First-principles data

Within rSCAN, YNi<sub>4</sub>Si (space group Cmmm) is found to have a mean density of states in a window of roughly ±0.2 eV centred on E<sub>F</sub> of 0.577 states/eV per atom.
Within DFT-LDA, BaCu3In (space group I4mm) (on the lattice of BaAg3In) is found to have a mean density of states in a window of roughly ±0.2 eV centred on E<sub>F</sub> of 0.437 states/eV per atom.
Within PBEsol+SOC, Ni3N (space group P-6m2) (on the lattice of Mn3N) is found to have a mean density of states in a window of roughly ±0.2 eV centred on E<sub>F</sub> of 0.858 states/eV per atom, a maximum spin magnetic moment on a single atom of 0.477 Bohr magnetons and a largest orbital moment magnitude on any atom of 0.052 Bohr magnetons.
Ta2CSe2 (space group R-3m) was studied in r²SCAN, where its mean density of states in a window of roughly ±0.2 eV centred on E<sub>F</sub> equals 0.181 states/eV per atom.
Within HSE, RhIn<sub>2</sub> (space group P4/mmm) (remark: doubtful) is found to have a mean density of states in a window of roughly ±0.2 eV centred on E<sub>F</sub> of 0.386 states/eV per atom.
Within GGA-PBEsol, Ti<sub>3</sub>TaAl<sub>2</sub>C<sub>2</sub> (space group P3m1) is found to have a mean density of states in a window of roughly ±0.2 eV centred on E<sub>F</sub> of 0.361 states/eV per atom.
IrRhZnGa (space group F-43m) (biaxial ε<sub>∥</sub> = -1.5%, (110) plane) was studied in r2SCAN+SOC, where its mean density of states in a window of roughly ±0.2 eV centred on E<sub>F</sub> equals 0.238 states/eV per atom, its average electron speed at the Fermi level equals 9.040 10⁵ m/s, its E(ε) − E(0) equals 7.951 meV atom⁻¹ and its ⟨σ<sub>∥</sub>⟩ (tension positive) equals -6.540 GPa.
HfTi<sub>3</sub>CN<sub>3</sub> (space group Pm-3m) (lattice fixed to that of HfZr<sub>3</sub>CN<sub>3</sub>) was studied in HSE, where its mean density of states in a window of roughly ±0.2 eV centred on E<sub>F</sub> equals 0.379 states/eV per atom.
Pt<sub>3</sub>Rh (space group P-6m2) (lattice fixed to that of Pt<sub>3</sub>Au) was studied in r2SCAN+rVV10, where its mean density of states in a window of roughly ±0.2 eV centred on E<sub>F</sub> equals 1.267 states/eV per atom, its average electron speed at the Fermi level equals 3.933 10⁵ m/s, its spin polarization P close to the Fermi level equals -2.76 % and its maximum spin magnetic moment on a single atom equals 1.384 Bohr magnetons.
YCuZnAl<sub>2</sub> (space group I4mm) was studied in M11-L, where its mean density of states in a window of roughly ±0.2 eV centred on E<sub>F</sub> equals 0.348 states/eV per atom.
Within HSE, Ta<sub>2</sub>NbW<sub>5</sub> (space group P-4m2) is found to have a mean density of states in a window of roughly ±0.2 eV centred on E<sub>F</sub> of 0.454 states/eV per atom.
Within r²SCAN, LaNi<sub>2</sub>SbC (space group Cmcm) is found to have a mean density of states in a window of roughly ±0.2 eV centred on E<sub>F</sub> of 0.741 states/eV per atom.
Within HSE, MgCdPd<sub>3</sub>Si (space group R3m) is found to have a mean density of states in a window of roughly ±0.2 eV centred on E<sub>F</sub> of 0.143 states/eV per atom, a Hill shear modulus of 51.48 GPa, an E<sub>Hill</sub> of 136.4 GPa, a c<sub>11</sub> of 201.4 GPa, a c<sub>12</sub> of 89.01 GPa and a c<sub>13</sub> of 85.46 GPa.
Within optB88-vdW, CaLu<sub>2</sub>Ru (space group P4/mmm) (lattice fixed to that of CaY<sub>2</sub>Ru) is found to have a mean density of states in a window of roughly ±0.2 eV centred on E<sub>F</sub> of 0.688 states/eV per atom.
Within r²SCAN, YCuRh<sub>2</sub>C (space group P4/mmm) is found to have a mean density of states in a window of roughly ±0.2 eV centred on E<sub>F</sub> of 0.620 states/eV per atom.
CaMg (space group Pm-3m) was studied in GGA-PBEsol, where its mean density of states in a window of roughly ±0.2 eV centred on E<sub>F</sub> equals 0.899 states/eV per atom, its average electron speed at the Fermi level equals 5.506 10⁵ m/s, its Drude plasma energy ħω_p averaged over directions equals 5.613 eV and its direction-averaged ρλ equals 10.76 10⁻¹⁶ Ω m².
ZrPtAg (space group I4mm) was studied in HISS, where its mean density of states in a window of roughly ±0.2 eV centred on E<sub>F</sub> equals 0.271 states/eV per atom, its average electron speed at the Fermi level equals 6.922 10⁵ m/s, its Hill shear modulus equals 65.86 GPa, its E<sub>Hill</sub> equals 173.3 GPa, its c<sub>11</sub> equals 219.4 GPa and its c<sub>12</sub> equals 162.1 GPa.
Within GGA-PBEsol, ordered Ca<sub>0.5</sub>Sr<sub>0.5</sub>SbAs (space group Pm) is found to have a mean density of states in a window of roughly ±0.2 eV centred on E<sub>F</sub> of 0.276 states/eV per atom.
Within GGA-PBEsol, delta-Pd2Al3 (space group P-3m1) (at 4.5 GPa) is found to have a mean density of states in a window of roughly ±0.2 eV centred on E<sub>F</sub> of 0.228 states/eV per atom.
Within HSE, ordered Ta<sub>0.5</sub>Nb<sub>0.5</sub>As<sub>0.5</sub>P<sub>0.5</sub> (space group Pmm2) (biaxial ε<sub>∥</sub> = -1%, (001) plane) is found to have a mean density of states in a window of roughly ±0.2 eV centred on E<sub>F</sub> of 0.091 states/eV per atom, an E(ε) − E(0) of 4.137 meV atom⁻¹ and a ⟨σ<sub>∥</sub>⟩ (tension positive) of -3.947 GPa.
Within optPBE-vdW, LaYGa<sub>2</sub> (space group Amm2) is found to have a mean density of states in a window of roughly ±0.2 eV centred on E<sub>F</sub> of 0.798 states/eV per atom and an average electron speed at the Fermi level of 2.362 10⁵ m/s.
Within WC, AuAs (space group Cmcm) is found to have a mean density of states in a window of roughly ±0.2 eV centred on E<sub>F</sub> of 0.373 states/eV per atom and an average electron speed at the Fermi level of 6.449 10⁵ m/s.
Within optB88-vdW, Os<sub>6</sub>AlSi (space group P4/mmm) (lattice fixed to that of Ni<sub>6</sub>AlSi) is found to have a mean density of states in a window of roughly ±0.2 eV centred on E<sub>F</sub> of 1.107 states/eV per atom.
ordered Ba<sub>0.5</sub>Sr<sub>0.5</sub> (space group P-3m1) was studied in r2SCAN-L, where its mean density of states in a window of roughly ±0.2 eV centred on E<sub>F</sub> equals 1.671 states/eV per atom and its average electron speed at the Fermi level equals 1.939 10⁵ m/s.
VIr (space group Pmma) was studied in r2SCAN+SOC, where its mean density of states in a window of roughly ±0.2 eV centred on E<sub>F</sub> equals 1.292 states/eV per atom and its average electron speed at the Fermi level equals 2.745 10⁵ m/s.
Within GGA-PBEsol, Ca<sub>2</sub>Cu<sub>3</sub> (space group P-3m1) is found to have a mean density of states in a window of roughly ±0.2 eV centred on E<sub>F</sub> of 0.555 states/eV per atom, a Drude plasma energy ħω_p averaged over directions of 5.136 eV, a ħω_p,ab of 5.438 eV, a c-axis unscreened plasma energy of 4.473 eV, a direction-averaged ρλ of 12.38 10⁻¹⁶ Ω m² and a ρλ perpendicular to the c-axis of 11.37 10⁻¹⁶ Ω m².
Within rSCAN, Lu<sub>3</sub>Zr (space group Pm-3m) is found to have a mean density of states in a window of roughly ±0.2 eV centred on E<sub>F</sub> of 1.466 states/eV per atom.
ZrTaNb<sub>2</sub>N<sub>4</sub> (space group Pmm2) was studied in HSE, where its mean density of states in a window of roughly ±0.2 eV centred on E<sub>F</sub> equals 0.293 states/eV per atom.
B19 TiAu martensite (+1.5% biaxial strain in (001), no Poisson relaxation) was studied in r2SCAN+rVV10 (remark: doubtful: the average over energy may be far from the value at the Fermi level itself, and can even change the other way), where its mean density of states in a window of roughly ±0.2 eV centred on E<sub>F</sub> equals 0.752 states/eV per atom.
Ca<sub>2</sub>Pd (space group I4/mmm) was studied in GGA-PBEsol (remark: doubtful), where its mean density of states in a window of roughly ±0.2 eV centred on E<sub>F</sub> equals 0.593 states/eV per atom.
Zr<sub>4</sub>NiPd (space group P4/mmm) was studied in GGA-PBEsol, where its mean density of states in a window of roughly ±0.2 eV centred on E<sub>F</sub> equals 0.812 states/eV per atom, its Hill shear modulus equals 47.11 GPa, its E<sub>Hill</sub> equals 126.4 GPa, its c<sub>11</sub> equals 207.8 GPa, its c<sub>12</sub> equals 87.76 GPa and its c<sub>13</sub> equals 111.9 GPa.
TaHfWMo (space group P4mm) (lattice fixed to that of TaNbWMo) was studied in DFT-LDA, where its mean density of states in a window of roughly ±0.2 eV centred on E<sub>F</sub> equals 1.043 states/eV per atom and its average electron speed at the Fermi level equals 5.375 10⁵ m/s.